First-principles data

Cu2TiO4 (Fd-3m); PBEsol; DOS within ~0.4 eV of EF 0.672 states/eV per atom; spin polarization near the Fermi level -70.83 %; maximum spin magnetic moment on a single atom 0.609 Bohr magnetons
RuIrNi4Si6 (Pmm2); r²SCAN; DOS within ~0.4 eV of EF 0.271 states/eV per atom; Hill shear modulus 104.0 GPa; VRH Young's modulus 267.2 GPa; Poisson's ratio νH in the Hill approximation 0.285; polycrystalline longitudinal sound velocity 6.570 km s⁻¹; transverse wave speed cT in a polycrystalline solid 3.600 km s⁻¹